DFT results

amorphous Al2O3 with 7.2 OH per nm², Al atom (bonded to H and 2 C, and to O of the surface) of intact adsorbed AlHMe2, coverage 0.90 per nm² | r2SCAN on r2SCAN+rVV10 geometries (remark: one small patch, and a learned potential made the glass; the surface is metastable, as it has a lower form; a bond of the surface opens) | ground-state Bader charge of Al 2.31 e | Al Bader charge (core-hole state, incl. hole charge) 2.39 e | extra electrons in the adsorbate's Bader volumes with the core hole relative to the ground state (overestimate of charge transfer) 0.18